Compound & Symmetry & System & Functional & Remark & Result \\
\hline
Ti-Fe-Co compound TiFe2Co5 & Pbam & (201) surface plane & r2SCAN & - & E_surf 2.5 J m-2 \\
cadmium zinc telluride Cd3ZnTe4 & I-42m & - & the study of doping limits (r2SCAN+rVV10, against HSE06's band edges) & - & n-type Fermi-level pinning position below the conduction band edge -0.10 eV; p-type dopability limit above the valence band edge -0.35 eV \\
lutetium copper sulfide LuCuS2 & P3m1 & - & r2SCAN & - & E_f -1.6 eV atom⁻¹ \\
copper manganese oxide Cu11Mn13O32 & R32 & - & r2SCAN+U & - & E_f -1.5 eV atom⁻¹ \\
K2Zn2O3 & P21/c & - & HSE06 & - & cell volume per atom 15 Å³/atom \\
scandium titanium nitride ScTi9N9 & P-1 & (-121) surface plane & r2SCAN & on (−121), O next to Sc, H to N and Sc & DFT-r2SCAN reaction barrier for H2O dissociation from the adsorbed molecular precursor 0.30 eV; transition-state (TS) energy for H2O splitting at the r2SCAN level -0.388 eV \\
SnC6P2H18Cl4 & P2_1/c & (100) surface plane & r2SCAN+rVV10 & - & ionisation energy 6.4 eV \\
CaRhZn2 & Pnma & - & r2SCAN & - & bulk modulus B 63 GPa \\
Ag2CdGeTe2Se2 & C2 & - & the study of doping limits (r2SCAN+rVV10, against HSE06's band edges) & - & n-type Fermi-level pinning position below the conduction band edge 0.26 eV; p-type dopability limit above the valence band edge 0.21 eV; min(n-type doping limit below CBM, p-type doping limit above VBM) 0.21 eV \\
cadmium zinc telluride CdZn4Te5 & P3m1 & Au_Cd defect & the study of a defect (r2SCAN+rVV10, against HSE06's band edges, with one trapped carrier's self-interaction removed) & - & defect formation energy at mid-gap under the most favorable growth conditions 0.22 eV \\
rhombohedral Sb2Te3 & R-3m & (0001) surface & r2SCAN+D4 & - & ionisation energy 5.1 eV \\
La10Sb3Te3 & P-62m & neutral V_Te defect, Te-rich conditions & r2SCAN+rVV10 & - & formation energy 5.0 eV \\
Lu-Pt compound Lu3Pt4 & R-3 & (11-20) surface plane & r2SCAN & - & E_surf 1.4 J m-2 \\
Ca-Mg-Pt compound Ca2MgPt3 & R-3m & - & r2SCAN & - & magnetic moment 0.0 μB per atom \\
Tb2MnIr3 & P63/mmc & - & r2SCAN & - & modulus of elasticity in shear 61 GPa; Young's modulus 163 GPa \\
Fe-Ga compound Fe13Ga3 & Pm-3m & - & r2SCAN & - & largest site-resolved magnetic moment 2.79 μB; μ0M 2.01 T; Fermi-level spin polarization magnitude 48 %; min(E_non-FM) − EFM 111 meV per magnetic atom \\
Bi4GeS7 & P-3m1 & - & HSE06+D3 & - & theoretical direct band gap 1.06 eV; theoretical band gap with SOC 0.48 eV; theoretical density 6.60 g/cm3; energy relative to the most stable decomposition products 65 meV per atom \\
yttrium nickel boride Y3Ni19B10 & C2/m & (111) surface plane, without spin polarization & r2SCAN & - & E_surf 2.2 J m-2 \\
Ge3P4 & P-43m & - & r2SCAN+rVV10, without spin-orbit coupling, over all directions & - & me* 0.31 m_e \\
Bi2Ti4O11 & C2/m & V on Bi's site & r2SCAN, against HSE06's band edges & - & donor energy level below the bottom of the conduction band 1.39 eV; acceptor CTL w.r.t. VBM 2.69 eV; depth of the deepest CTL from the closest band edge 1.46 eV \\
Sr5Si2N6 & C2/c & - & HSE06 & - & theoretical band gap 2.5 eV \\
CuGaTeS & Cc & - & HSE06 & - & cell volume per atom 23 Å³/atom \\
lanthanum nickel germanide LaNi6Ge4 & P-6m2 & - & r2SCAN & - & theoretical band gap 0.0 eV \\
Ta-Nb-Re compound Ta3Nb2Re & Cmmm & - & r2SCAN & - & equilibrium crystal shape (ECS) elongation 1.01; flatness of the equilibrium crystal habit 1.007; average surface energy of the equilibrium crystal shape 2.74 J m-2; ΔEf (5 nm particle) 0.190 eV atom⁻¹; sphericity of the equilibrium crystal shape 0.95 \\